Simulation summary

[PBEsol ΔSCF on r2SCAN+rVV10 geometries] Ge(100)-(2×1):H,OH with one of each on every dimer and all OH along the same edge of the row, surface O atom (bonded to Ge, and to Hf of the adsorbate; 0.1 Å above the adsorbate-free surface's top heavy atom) beside reacted Hf(NMe2)4 (turned into C8H26HfN4O (with H2O from the slab, on Ge and O)), coverage 0.78 per nm² (remark: its lab check passed, but had no case like this; other products may be lower): core-level O 1s binding energy (from the vacuum level of the adsorbate-free surface, calibrated to one measured line) = 534.09 eV
[r2SCAN+rVV10] SiN:H (Si-rich, amorphous, H content 13 at.%, model Si52N56H16), reaction Si-H + HBr → Si-Br + H2 of one molecule with one Si-H bond, at one 1.5 Å bond picked for a low transition state and for a low product, with the attacked Si bonded to 1 H, 2 N and 1 Si, and the leaving H to 1 Si, in the product (remark: the glass is a bond-switching model): Bader charge of the attacked Si = 2.04 e, Bader charge of the molecule's Br = -0.71 e
[ωB97M-V//r2SCAN+rVV10 with a CCSD(T) cluster correction] β-phase Si3N4(0001) with mixed surface termination, 6.0 NH2 plus 6.0 NH per nm², etch step (*N)SiF3 + HF(g) + H2O(g) → *NH + H2O(g) + SiF4(g) (HF breaking the last Si-N back bond, with H2O as the proton's relay; once the site has reacted with 2 HF; the site also has a dative bond), 1.50 nm² cell (remark: not checked against measurements; the reference surface relaxed to a lower form): reaction energy (from the separated reactants to the separated products) = -0.63 eV, reaction energy (from the separated reactants to the adsorbed products, before desorption) = -1.88 eV, desorption energy of both gaseous products = 1.25 eV
[HSE06 on r2SCAN geometries] amorphous In-Ga-Zn-O (In:Ga:Zn = 5:1:6), Zn atom (bonded to 4 O; 3.15 Å from the defect) at an O vacancy with one H 2.0 Å away (charge -1; as H on metal; the missing O was bonded to 1 In, 1 Ga and 1 Zn; the metals nearest to the vacant site are Zn at 1.6 Å, Ga at 1.7 Å, In at 2.3 Å, Zn at 3.4 Å and In at 3.4 Å) (remark: such values missed their lab check; a learned potential made the glass; it may ionize in a larger cell; metals trap two of the electrons, and in HSE06 such forms are almost never as stable as charge +1): quadrupole coupling C_Q of ⁶⁷Zn = -18.0 MHz
[RPBE + harmonic transition-state theory on rescaled rev-vdW-DF2 geometries and vibrations] outward diffusion of N at the Al-terminated θ-CuAl2(001) surface, the most weakly bound atom of an adsorbed layer of 5.5 N atoms/nm² (4 per cell), with the others left on the surface, from its most stable site 2.15 to 5 Å deep to that up to 2.15 Å deep (remark: not checked against measurements): log10 of the rate constant in s⁻¹ (200 °C) = 2.5, log10 of the rate constant in s⁻¹ (300 °C) = 4.3, log10 of the rate constant in s⁻¹ (400 °C) = 5.6
[LAK on r2SCAN geometries] amorphous In-Ga-Zn-O (In:Ga:Zn = 2:3:1), O atom (bonded to 2 In, 1 Ga and 1 Zn; 2.82 Å from the defect) at an O vacancy holding one H (charge +1; as H on metal; the missing O was bonded to 2 In and 2 Ga; nearest metals In at 2.1 Å, Ga at 2.2 Å, Ga at 2.4 Å, In at 2.5 Å and Zn at 2.9 Å) (remark: such values missed their lab check; a learned potential made the glass): quadrupole coupling C_Q of ¹⁷O = 2.75 MHz
[ωB97M-V//ωB97X-D3(BJ)] the gas-phase dissociative ionization e⁻ + GaMe2(hmds) → GaMe2 + hmds⁺ (rearranged) + 2 e⁻, hmds: bis(trimethylsilyl)amido (remark: not checked against measurements): thermochemical threshold energy at 0 K = 9.71 eV
[HSE06] θ-aluminium oxide, hafnium-silicon pair (Hf(Al)–Si(Al)), charge -1, spin 1/2, on the Al site with 4 O at a mean 1.77 Å and the Al site with 6 O at a mean 1.93 Å, about Cs symmetry, nucleus: O with 2 Al at 1.76 to 1.78 Å and 1 Hf at 2.04 Å, 2.04 Å from the atom with the most spin, mean of 2 alike: principal ¹⁷O hyperfine value (smallest in size) = -21.7 MHz, principal ¹⁷O hyperfine value (middle in size) = -21.8 MHz, principal ¹⁷O hyperfine value (largest in size) = -44.7 MHz, core-polarization part of the isotropic ¹⁷O hyperfine coupling = 4.92 MHz
[r2SCAN] single C atom inserted into amorphous W4N, in one cell, at the highest saddle of the easiest endless path, with nearby atoms W 1.94, W 1.96, W 2.22, W 2.28, W 2.30 Å away, without zero-point energy (remark: not checked against measurements; a cell of the glass isn't fully settled; the settled glass's own saddles weren't calculated, which makes the barrier unsure; for H in metallic glasses such barriers are mostly above the measured ones; a learned potential made the glass): activation energy of permeation (per atom, from diamond) = 1.79 eV
[r2SCAN+rVV10//rev-vdW-DF2] reaction Ir(hfac)(CO)2(g) + 8 O3(g) + 5/2 H2(g) → Ir(s) + 5 CO2(g) + 2 CO(g) + 8 O2(g) + 6 HF(g), hfac: hexafluoroacetylacetonate (remark: this method missed its lab check, putting depositions too far uphill): electronic reaction energy = -32.07 eV, reaction free energy with each gas at 1 bar (200 °C) = -38.69 eV, reaction free energy with each gas at 1 bar (300 °C) = -40.11 eV, reaction free energy with each gas at 1 bar (400 °C) = -41.51 eV
[LAK on r2SCAN geometries] amorphous In-Ga-Zn-O (In:Ga:Zn = 1:4:1), O atom (bonded to 1 In, 1 Ga and 2 Zn; 2.88 Å from the defect) at an O vacancy holding one H (charge +1; as H on metal; the missing O was bonded to 1 In, 1 Ga and 1 Zn; nearest metals Ga at 2.1 Å, Zn at 2.1 Å, In at 2.7 Å, Ga at 2.7 Å and Zn at 3.1 Å) (remark: such values missed their lab check; a learned potential made the glass): quadrupole coupling C_Q of ¹⁷O = 1.55 MHz
[r2SCAN ΔSCF on r2SCAN+rVV10 geometries] clean Mo(110), Cl atom (bonded to 3 Mo of the surface; one of 2 alike) of reacted AlMeCl2 (split into CH3Al (on Mo) and 2 × Cl (on Mo)), coverage 0.89 per nm² (remark: not checked against measurements; other products may be lower): core-level Cl 2p3/2 binding-energy shift (relative to Cl bonded to Al in gaseous AlMeCl2, after adding the adsorbate-free surface's work function) = -1.80 eV, initial-state part of the Cl 2p3/2 shift (relative to Cl bonded to Al in gaseous AlMeCl2, after adding the adsorbate-free surface's work function) = 1.56 eV, final-state (screening) part of the Cl 2p3/2 shift (relative to Cl bonded to Al in gaseous AlMeCl2, after adding the adsorbate-free surface's work function) = -3.36 eV